Calculated properties

Task: estimate the HSE06@PBE result for wurtzite Si₀.₅Ge₀.₅ [P6₃mc] (uniaxially strained by -1% along [1-100]).
Answer: theoretical band gap 0.9 eV
When Si0.5Ge0.5 (alloy, amorphous) is measured, the optical gap is 1.45 eV (film, hydrogenated a-Si,Ge:H, about 50 at.% Ge, glow discharge, Tauc plot).

Task: estimate the PBE result for Cs₂CuYBr₆ [Fm-3m].
Answer: theoretical band gap 2.4 eV

Task: estimate the GW (G0W0 from PBE) result for zincblende zinc selenide.
Answer: theoretical band gap 2.1 eV
In the lab, it shows a band gap of 2.7 eV (p-type).

Q: What does mBJ give for zinc germanium nitride [R3m] (at 10 GPa)?
A: The theoretical band gap is 0.2 eV.
As measured, ZnGeN2 (orthorhombic, Pna21) at ambient pressure has a band gap of 3.3 eV (direct).

Task: estimate the PBE+U result for AgCrF₃ [I4/mcm] (spin-paired calculation).
Answer: theoretical band gap 0.0 eV

Q: What does LAK give for face-centered cubic iridium (-0.75% biaxial strain parallel to (111))?
A: The theoretical band gap is 0.0 eV.
In the lab, unstrained Ir (fcc, Fm-3m) shows a band gap of 0 eV (a metal, no gap).

Q: What does PBEsol give for Hf₃N₂ [R3m] (+0.8% biaxial strain parallel to (10-10))?
A: The theoretical band gap is 0.0 eV.

Task: estimate the SCAN result for Cd₃B₂Pb₃C₂ [P-6m2] (at 12 GPa).
Answer: theoretical band gap 0.0 eV

Task: estimate the PBE+D3(BJ) result for CdBe₃Te₄ [Cm].
Answer: theoretical band gap 2.0 eV

Q: What does PBE+D3(BJ) give for In₂Ga₂N₃As [P3m1] (at 4 GPa)?
A: The theoretical band gap is 0.0 eV.

Q: What does HSE06@PBE give for ordered In₀.₂₅Ga₀.₅Al₀.₂₅P [Cm] (+2% (010) biaxial strain, out-of-plane dimension fixed)?
A: The theoretical band gap is 1.8 eV.

Q: What does HSE06@PBE give for a free-standing 2D crystal of GeSb₂Se₄?
A: The theoretical band gap is 0.5 eV.